Calculated properties

Q: What does rev-vdW-DF2 give for atomic I adsorbed on Si-terminated CoSi2(111) precovered with 3.4 acac per nm² (1.49 nm² cell, acac: acetylacetonate) (remark: the surface itself rearranges; the layer has a lower arrangement that the search missed)?
A: The closest I(ads)–Si(surf) contact is 2.68 Å.